DFT results

According to r2SCAN+rVV10, the reaction Si-H + HBr → Si-Br + H2 of one molecule with one Si-H bond in Si52N56H16 model of Si-rich a-SiN:H with 13% hydrogen content (at one 1.48 Å bond picked as typical, with the attacked Si bonded to 1 H and 3 N, and the leaving H to 1 Si, in the product) (remark: the glass is a bond-switching model; the molecule splits at another bond first) has a distance from the molecule-derived Br to the attacked Si site of 2.23 Å.